DFT results

PBE0-D3(BJ)//ωB97X-D3(BJ) gives dissociative electron attachment to gas-phase In(NCO)$_{2}$ producing In(NCO)⁻ and NCO (remark: not checked against measurements) a thermochemical threshold energy at 0 K of 1.10 eV.
CCSD(T)//ωB97X-D3(BJ) predicts that dissociative electron attachment to gas-phase GeH(OH) yielding Ge(OH)⁻ + H (remark: not checked against measurements) has a thermochemical threshold energy at 0 K of 2.28 eV.
ωB97M-V//ωB97X-D3(BJ) predicts that dissociative electron attachment to gas-phase SnCl$_{3}$(NC$_{4}$H$_{8}$) yielding SnCl$_{2}$(NC$_{4}$H$_{8}$)⁻ + Cl (ligand: pyrrolidino) (remark: not checked against measurements) has a thermochemical threshold energy at 0 K of 0.16 eV.
CCSD(T)//ωB97X-D3(BJ) predicts that the gas-phase dissociative electron attachment e⁻ + PtCl4 → PtCl3⁻ + Cl (remark: not checked against measurements) has a thermochemical threshold energy at 0 K of -2.54 eV.
CCSD(T)//ωB97X-D3(BJ) predicts that the gas-phase ion-pair formation e⁻ + PtCl → Pt⁺ + Cl⁻ + e⁻ (remark: not checked against measurements) has a thermochemical threshold energy at 0 K of 8.59 eV.
B2GP-PLYP-D3(BJ)//ωB97X-D3(BJ) gives the gas-phase dissociative ionization e⁻ + AsH2 → AsH + H⁺ + 2 e⁻ (remark: not checked against measurements) a thermochemical threshold energy at 0 K of 16.43 eV.
r²SCAN-D4//ωB97X-D3(BJ) predicts that the gas-phase dissociative ionization e⁻ + BMe(OiPr) → B(OiPr)⁺ + CH3 + 2 e⁻ (remark: not checked against measurements) has a thermochemical threshold energy at 0 K of 10.78 eV.
ωB97M-V//ωB97X-D3(BJ) predicts that the gas-phase DEA pathway from Mo(PF$_{3}$)$_{2}$ to the fragment anion PF$_{3}$⁻ and its neutral counterpart Mo(PF$_{3}$) (remark: not checked against measurements; a ground state's spin is unsure) has a thermochemical threshold energy at 0 K of 1.84 eV.
B2GP-PLYP-D3(BJ)//ωB97X-D3(BJ) predicts that the gas-phase dissociative ionization e⁻ + As(vinyl)3 → As(vinyl)2⁺ + C2H3 + 2 e⁻ (remark: not checked against measurements) has a thermochemical threshold energy at 0 K of 10.16 eV.
PBE0-D3(BJ)//ωB97X-D3(BJ) predicts that the gas-phase dissociative electron attachment e⁻ + c-C4HF7 → C4HF6 (SMILES F[C]1C(F)C(F)(F)C1(F)F) + F⁻ (parent molecule: heptafluorocyclobutane) (remark: not checked against measurements) has a thermochemical threshold energy at 0 K of 1.51 eV.
ωB97M-V//ωB97X-D3(BJ) predicts that the gas-phase dissociative electron attachment e⁻ + SiCpF3 → SiCpF2 + F⁻ (remark: not checked against measurements) has a thermochemical threshold energy at 0 K of 3.66 eV.
B2GP-PLYP-D3(BJ)//ωB97X-D3(BJ) gives the gas-phase dissociative electron attachment e⁻ + CH2NMe2 → CH3N(CH)CH3 + H⁻ (parent molecule: dimethylaminomethyl radical) (remark: not checked against measurements) a thermochemical threshold energy at 0 K of 2.50 eV.